Computed values

formula, case, functional, remark, log10 of the gas pressure in bar (25 °C), log10 of the gas pressure in bar (100 °C), log10 of the gas pressure in bar (400 °C)
an extra N atom in amorphous Ta50N32O18, "mean over cells, most stable site half filled in equilibrium with ideal N2 gas", RPBE on rescaled r2SCAN geometries, "not checked against measurements; a site's energy may be too low, if the glass itself settled; a most stable site has a host atom moved to another place, and a lower one may have been missed; a cell of the glass isn't fully settled; a learned potential made the glass", -51.0, -39.0, -17.6
additional H atom in a-TaC, "average over structural realizations, fractional occupancy 0.5 at the lowest-energy site, at equilibrium in an ideal H2 atmosphere", PBEsol on rescaled r2SCAN geometries, "not checked against measurements; the glass itself settled at a site, which makes this unsure; a learned potential made the glass", -10.4, -7.0, -0.8
additional Br atom in a-WSi2, "average over structural realizations, fractional occupancy 0.5 at the lowest-energy site, at equilibrium in an ideal Br2 atmosphere", PBEsol on rescaled r2SCAN geometries, "not checked against measurements; the glass itself settled at a site, which makes this unsure; a site's energy may be too low, if the glass itself settled; a most stable site has a host atom moved to another place, and a lower one may have been missed; a learned potential made the glass", 48.4, 40.6, 26.7
an extra S atom in amorphous TiN, "mean over cells, most stable site half filled in equilibrium with ideal triplet S2 gas", PBEsol on rescaled r2SCAN geometries, "not checked against measurements; a site's energy may be too low, if the glass itself settled; a most stable site has a host atom moved to another place, and a lower one may have been missed; a learned potential made the glass", -99.3, -77.3, -38.5
an extra N atom in amorphous W36Si14N50, "mean over cells, most stable site half filled in equilibrium with ideal N2 gas", RPBE on rescaled r2SCAN geometries, "not checked against measurements; the glass itself settled at a site, which makes this unsure; a learned potential made the glass", -21.4, -15.2, -4.4
additional O atom in a-Ta4N5, "mean across models, occupation ½ of the energetically most favourable site, ideal triplet O2 gas", r²SCAN, "not checked against measurements; a most stable site has a host atom moved to another place, and a lower one may have been missed; a learned potential made the glass", -144.0, -113.2, -58.7
additional F atom in a-TiN, "average over structural realizations, fractional occupancy 0.5 at the lowest-energy site, at equilibrium in an ideal F2 atmosphere", r²SCAN, "not checked against measurements; the glass itself settled at a site, which makes this unsure; a most stable site has a host atom moved to another place, and a lower one may have been missed; a cell of the glass isn't fully settled; a learned potential made the glass", -162.9, -128.5, -67.7
additional F atom in a-W36Si14N50, "average over structural realizations, fractional occupancy 0.5 at the lowest-energy site, at equilibrium in an ideal F2 atmosphere", r²SCAN, "not checked against measurements; the glass itself settled at a site, which makes this unsure; a most stable site has a host atom moved to another place, and a lower one may have been missed; a cell of the glass isn't fully settled; a learned potential made the glass", -136.9, -107.6, -55.8
an extra H atom in amorphous Ru72B28, "mean over cells, most stable site half filled in equilibrium with ideal H2 gas", RPBE on rescaled r2SCAN geometries, the same calculation in r2SCAN missed its lab check on diffusion barriers; a learned potential made the glass, 11.1, 10.2, 8.5